DFT results

DFT-HSE06 predicts that the oxygen vacancy (V_O) close to the interface of ZnO(11-20) with amorphous Al2O3 (0.5 Å into the ZnO from interface 1) (remark: one site in one model; this method missed its lab check) has an E_t − E_v (+2/0), ZnO of 2.12 eV.